a-HfO2 (6.7 OH/nm²), reaction O-[C6H12BO2]* + Hf(NMe2)4 → O-Hf(NMe2)3* + [C6H12BO2]NMe2 (Hf(NMe2)4 = tetrakis(dimethylamido)hafnium) at a full inhibitor layer of pinacolborane (bound by HBpin + H* → BC6H12O2* + H2; 3.3 per nm²), less one molecule per cell,, surface cell area 1.19 nm², p = 10 Pa
functional: transition-state theory on optB88-vdW//r2SCAN+rVV10
remark: not checked against measurements; from a constrained structure, not a true saddle; one patch of a glass that a learned potential made; the true top may be higher; with estimated vibrations
common logarithm of the net per-site reaction rate in s⁻¹ at 150 °C, competition from other reactions ignored: -12.8
common logarithm of the net per-site reaction rate in s⁻¹ at 250 °C, competition from other reactions ignored: -11.8
common logarithm of the net per-site reaction rate in s⁻¹ at 350 °C, competition from other reactions ignored: -11.1